Simulation summary

Calculations on GaPaS₄ (I4₁/amd) with DFT (r2SCAN) yield a calculated smallest direct band-gap energy E_g,dir of 1.24 eV and a calculated band-gap energy (incl. SOC) of 1.09 eV. Calculations on Rb2P3 (Fddd) with r2SCAN + SOC yield a valence-band spin splitting of 0.00 meV, a linear spin-splitting coefficient for holes of 0.00 eV Å, a conduction-electron spin splitting of 0.00 meV and a SOC-induced spin-splitting parameter α (conduction band) of 0.00 eV Å.